Calculated properties

| Compound | Space group | System | Functional | Remark | Result |
|---|---|---|---|---|---|
| AuAsSe | P2<sub>1</sub>/m, no. 11 | at 4.5 GPa | mBEEF | doubtful | density of states within about 0.2 eV of the Fermi level 0.351 states/eV per atom |
| ScMnPt<sub>2</sub> | P4/mmm, no. 123 | - | MS1 | - | density of states within about 0.2 eV of the Fermi level 0.295 states/eV per atom; mean Fermi velocity 5.120 10⁵ m/s; spin polarisation near the Fermi level -74.31 %; largest spin moment on one atom 3.827 μB |
| L12 titanium trialuminide | - | -1% uniaxial strain along [110] | HSE | - | density of states within about 0.2 eV of the Fermi level 0.452 states/eV per atom; mean Fermi velocity 6.376 10⁵ m/s; energy relative to the unstrained cell 0.682 meV/atom; uniaxial stress, positive in tension -1.919 GPa |
| PtNb<sub>2</sub>S<sub>6</sub> | C2/m, no. 12 | - | DFT-LDA | doubtful: differences from other cells or methods may come from unequal k-meshes, smearings or other settings | density of states within about 0.2 eV of the Fermi level 0.485 states/eV per atom |
| Mg<sub>2</sub>Hg<sub>2</sub>S<sub>3</sub>Se | R-3m, no. 166 | - | MS0 | - | density of states within about 0.2 eV of the Fermi level 0.190 states/eV per atom |
| Ti<sub>2</sub>PtSe<sub>6</sub> | C2/m, no. 12 | at 1.5 GPa | rVV10 | - | density of states within about 0.2 eV of the Fermi level 0.221 states/eV per atom |
| Fe2CoAlC | P4/mmm | - | GGA-PBEsol | - | density of states within about 0.2 eV of the Fermi level 0.919 states/eV per atom; spin polarisation near the Fermi level -37.27 %; largest spin moment on one atom 0.880 μB; magnetocrystalline anisotropy (positive for an easy axis) -0.027 meV/atom; magnetocrystalline anisotropy per volume (positive for an easy axis) -0.433 MJ/m³; orbital moment of the most magnetic element 0.011 μB |
| K<sub>3</sub>RhO<sub>4</sub> | I4/mmm, no. 139 | - | GGA-PBEsol | - | density of states within about 0.2 eV of the Fermi level 0.564 states/eV per atom; spin polarisation near the Fermi level 98.51 %; largest spin moment on one atom 0.721 μB |
| Mg<sub>4</sub>IrPtAl<sub>2</sub> | P-6m2, no. 187 | -1% biaxial strain in the (0001) plane | HSE | - | density of states within about 0.2 eV of the Fermi level 0.310 states/eV per atom; energy relative to the unstrained cell 2.285 meV/atom; mean in-plane stress, positive in tension -2.427 GPa |
| Co<sub>2</sub>Pd<sub>2</sub>Ni | I4mm, no. 107 | - | r²SCAN | - | density of states within about 0.2 eV of the Fermi level 0.919 states/eV per atom; spin polarisation near the Fermi level -65.04 %; largest spin moment on one atom 2.104 μB; orbital moment of the most magnetic element 0.094 μB |
| CaCu<sub>2</sub>Al | P6<sub>3</sub>/mmc, no. 194 | - | r²SCAN | - | density of states within about 0.2 eV of the Fermi level 0.400 states/eV per atom |
| B2 AgMg | Pm-3m | - | LDA+SOC | - | density of states within about 0.2 eV of the Fermi level 0.287 states/eV per atom; mean Fermi velocity 12.87 10⁵ m/s |
| NbPt<sub>3</sub> | Pm-3m, no. 221 | - | GGA-PBEsol | - | density of states within about 0.2 eV of the Fermi level 1.341 states/eV per atom; mean Fermi velocity 2.549 10⁵ m/s |
| SmMn<sub>2</sub>Ga<sub>2</sub> | I4/mmm, no. 139 | - | PBEsol+SOC | not the ground state | density of states within about 0.2 eV of the Fermi level 2.527 states/eV per atom; largest spin moment on one atom 5.202 μB; largest orbital moment on one atom, in size 1.968 μB |
| Ru<sub>3</sub>Ir<sub>4</sub> | I4/mmm, no. 139 | - | DFT-LDA | - | density of states within about 0.2 eV of the Fermi level 0.940 states/eV per atom |
| ScWMo<sub>4</sub> | C2/m, no. 12 | +1% uniaxial strain along [001] | GGA-PBEsol | - | density of states within about 0.2 eV of the Fermi level 0.668 states/eV per atom; energy relative to the unstrained cell 1.556 meV/atom; uniaxial stress, positive in tension 3.102 GPa |
| Ti<sub>4</sub>Pt<sub>2</sub>Si<sub>3</sub>Ge | Amm2, no. 38 | - | HSEsol | - | density of states within about 0.2 eV of the Fermi level 0.359 states/eV per atom |
| PtNi2Sn4 | R-3m | - | r²SCAN | - | density of states within about 0.2 eV of the Fermi level 0.324 states/eV per atom |
| Ti4PbSiN2 | P-6m2 | - | r²SCAN+SOC | - | density of states within about 0.2 eV of the Fermi level 0.653 states/eV per atom |
| MnIr<sub>2</sub>Sn | Fm-3m, no. 225 | on the lattice of MnIr2Ga | PBEsol+SOC | - | density of states within about 0.2 eV of the Fermi level 0.640 states/eV per atom; largest spin moment on one atom 3.541 μB; largest orbital moment on one atom, in size 0.048 μB |
| MoSn<sub>2</sub>S<sub>2</sub>Se<sub>4</sub> | C2/m, no. 12 | - | LAK | - | density of states within about 0.2 eV of the Fermi level 0.138 states/eV per atom; largest spin moment on one atom 1.832 μB |
| Fe<sub>4</sub>PtPd<sub>3</sub> | P4/mmm, no. 123 | - | HSE | - | density of states within about 0.2 eV of the Fermi level 0.436 states/eV per atom; spin polarisation near the Fermi level -54.05 %; largest spin moment on one atom 3.488 μB |
| Co<sub>3</sub>PtCu | R3m, no. 160 | at 5 GPa | r²SCAN | - | density of states within about 0.2 eV of the Fermi level 0.684 states/eV per atom; spin polarisation near the Fermi level -59.78 %; largest spin moment on one atom 1.972 μB |
| Ta<sub>4</sub>IrCu<sub>3</sub> | Pmmm, no. 47 | +2.25% uniaxial strain along [010], other dimensions held | HISS+SOC | - | density of states within about 0.2 eV of the Fermi level 0.621 states/eV per atom; energy relative to the unstrained cell 6.087 meV/atom; uniaxial stress, positive in tension 5.353 GPa |
| Ca4Ni4Al | C2/m | - | DFT-LDA | doubtful | density of states within about 0.2 eV of the Fermi level 0.533 states/eV per atom |
| Mo3Fe2 | P4/mmm | - | BLYP | - | density of states within about 0.2 eV of the Fermi level 1.001 states/eV per atom; spin polarisation near the Fermi level 31.98 %; largest spin moment on one atom 1.765 μB |
| VPd<sub>6</sub>In | P4/mmm, no. 123 | at 5 GPa | HSE | - | density of states within about 0.2 eV of the Fermi level 0.281 states/eV per atom; spin polarisation near the Fermi level 41.59 %; largest spin moment on one atom 1.364 μB |
| CsCl-type CuTi | - | - | WC | - | density of states within about 0.2 eV of the Fermi level 0.895 states/eV per atom; mean Fermi velocity 2.856 10⁵ m/s; spin polarisation near the Fermi level 1.34 %; largest spin moment on one atom 0.564 μB |
| NbO2 | I41/amd | -1.5% biaxial strain in the (001) plane | DFT-LDA | - | density of states within about 0.2 eV of the Fermi level 0.226 states/eV per atom |
| Ta<sub>2</sub>Ni<sub>2</sub>Al | P4/mbm, no. 127 | - | TASK | - | density of states within about 0.2 eV of the Fermi level 0.501 states/eV per atom |
| CuIr7 | Fm-3m | -2% biaxial strain in the (001) plane | r²SCAN | doubtful: the average over energy may be far from the value at the Fermi level itself, and can even change the other way | density of states within about 0.2 eV of the Fermi level 1.206 states/eV per atom |
| Pt<sub>3</sub>Ge | P6<sub>3</sub>/mmc, no. 194 | - | GGA-PBEsol | - | density of states within about 0.2 eV of the Fermi level 0.743 states/eV per atom |